DFT results

Crystal; Symmetry; Case; Method; Remark; Result
Mn-Rh-Ga compound MnRh6Ga5; Cmmm; -; r2SCAN+SOC; -; "μ_orb of Mn (spins ∥ c) 0.019 Bohr magnetons; orbital moment μ_L of Mn for b-axis magnetisation 0.018 Bohr magnetons"
rhombohedral NiS(02-21) contact on pyrite-type PtAs2(110); -; -; r2SCAN+rVV10 with HSE06 band edges; this method failed a lab check: a barrier's change between two metals on one substrate; hole Schottky barrier 0.40 eV
tetragonal Sr2Nb5O9(001) contact on orthorhombic PbCl2(100); -; -; r2SCAN+rVV10 with HSE06 band edges; this method failed a lab check: a barrier's change between two metals on one substrate; electron Schottky barrier 0.13 eV
GaN channel with an amorphous AlScO3 dielectric; -; -; DFT-r2SCAN; a learned potential made the glass; "density of the dielectric 3.316 g/cm³; ε_∞ of the gate dielectric 3.418"
BaPd2S4; P21/m; holes; HSE06+SOC; -; "Seebeck coefficient at 600 K and a carrier concentration of 1e+18 cm⁻³ 732 μV/K; Seebeck coefficient at 600 K and a carrier concentration of 1e+19 cm⁻³ 534 μV/K; Seebeck coefficient at 600 K and a carrier concentration of 1e+20 cm⁻³ 336 μV/K; Seebeck coefficient at 600 K and a carrier concentration of 1e+21 cm⁻³ 145 μV/K"
scheelite yttrium niobate; -; Nb(i); r2SCAN with HSE06 band edges; -; "E(5+/3+) - E_VBM 2.99 eV; E_CBM - E(5+/3+) 2.46 eV; E(3+/2+) - E_VBM 3.29 eV; E_CBM - E(3+/2+) 2.17 eV; E(2+/+) - E_VBM 3.49 eV; E_CBM - E(2+/+) 1.96 eV"
F-43m GaSb(100) on P-4m2 AlInAs2(001) [zincblende (100)], fit 4; -; -; r2SCAN+rVV10; -; interfacial dipole -0.21 eV
nickel gold tin antimonide (Ni2AuSn2Sb2); R-3m; -; DFT-r2SCAN; -; "size of the Au NMR quadrupolar coupling C_Q 216 MHz; maximum gold nuclear quadrupole resonance (NQR) frequency 108 MHz"
Ba-Sr-Ni compound BaSr3Ni; Pmn21; -; r2SCAN+rVV10; -; "principal EFG component V_zz at the Ba site -2.79 ×10²¹ V/m²; η_Q(Ba) 0.25; size of the Ba NMR quadrupolar coupling C_Q 15.9 MHz; maximum barium nuclear quadrupole resonance (NQR) frequency 8.03 MHz; principal EFG component V_zz at the Ni site 2.45 ×10²¹ V/m²; η_Q(Ni) 0.09"
chromium antimony trisulfide; Pnma; -; r2SCAN+rVV10; -; "Curie temp. 73 K; quadratic spin-wave dispersion coefficient 24 meV Å²; exchange stiffness A 0.28 pJ/m"
tetraindium tritelluride; Pnnm; V(Te)^0, Wyckoff site 4g, x = 0.36, y = 0.78, z = 0, tellurium-rich environment; r2SCAN+rVV10; -; unrelaxed defect formation energy 2.74 eV
MnAuPaO6; P42nm; -; r2SCAN+U shifted to the HSE06 gap; -; direct-transition absorption onset at α = 10 × 10⁴ cm⁻¹ 1.38 eV